DFT results

DFT (PBEsol) predicts that the [3-31]-oriented step edge on the (110) face of MoSi$_{2}$ (C11b structure, unreconstructed, one layer high, from the vicinal (3 2 -3) surface with terraces 5.6 Å wide, mean over the Si atoms with 6 neighbours within 3.13 Å) has an atomic shift from the bulk-truncated position perpendicular to the vicinal plane (positive toward the vacuum) of -0.09 Å and an average relative bond-length change Δd/d$_{bulk}$ of -0.9 %.
DFT (PBEsol) gives the [1-10]-oriented step edge on the (110) face of NiAl (Pm-3m, No. 221) (unreconstructed single-layer step, vicinal (3 3 -1) surface, terrace width 8.6 Å, most stable edge termination in PBEsol at mid-range chemical potentials, lowest-coordinated atom 7-fold Al, excess of 0.5 Al atoms per period relative to bulk plus terraces, for the 7-fold coordinated Al atom (cutoff 2.98 Å)) an atomic shift from the bulk-truncated position perpendicular to the vicinal plane (positive toward the vacuum) of -0.11 Å and an average relative bond-length change Δd/d$_{bulk}$ of -1.5 %.
DFT (PBEsol) predicts that the open [11-2] step on the (111) surface of Cu (Fm-3m, No. 225) (unreconstructed monolayer-high step modeled by a (132) vicinal slab with 5.0 Å terraces, at the Cu site having 10 neighbors within a radius of 3.03 Å) has an atomic shift from the bulk-truncated position perpendicular to the vicinal plane (positive toward the vacuum) of 0.02 Å, an average relative bond-length change Δd/d$_{bulk}$ of -0.3 % and a centre of gravity of the occupied d states referenced to the Fermi energy of -2.69 eV.